AgAuSb (F-43m), (110) surface plane, 4.5 Å thick layer by HSEsol -> mean density of states in a window of roughly ±0.2 eV centred on E$_F$ 0.421 states/eV per atom
O$_4$ScY (Cm), (010) surface plane, 3.5 Å thick layer by HSE06 hybrid DFT -> surface energy σ 1.13 J m-2
La$_6$RhSb$_2$ (P31m), tin at the antimony position, on 1 of 6 sublattice sites by OFR2 -> mean density of states in a window of roughly ±0.4 eV centred on E$_F$ 1.197 states/eV per atom
PdWP2 (P63/mmc), (10-10) surface, 11.8 Å film by r2SCAN+SOC -> WF 4.89 eV
Ca$_8$In$_2$Pt (C2/m), (001) surface plane, 13.5 Å thick layer by r2SCAN meta-GGA -> mean density of states in a window of roughly ±0.2 eV centred on E$_F$ 0.947 states/eV per atom
3R β-CuCNS (R3m), Ni substituting for Cu, 1 in 8 by PBEsol+DMFT -> largest screened d-shell local moment in the paramagnetic phase 0.908 μB, highest instantaneous on-site magnetic moment of the d electrons 1.057 μB
HfS$_4$V (P-3m1), lutetium at the hafnium position, on 1 of 6 sublattice sites by r2SCAN+D3(BJ) -> unit-cell parameter a 3.486 angstrom, cell parameter along the c axis 22.56 angstrom, average bond length at the dopant site (6 nearest neighbors) 2.584 angstrom, ΔV/V (per-atom volumes) -0.253 %
Mo$_3$Nb$_2$Ta (Amm2), (010) surface plane, 4.8 Å thick layer by PET-OMAD-S (machine-learned potential) -> surface energy σ 3.12 J m-2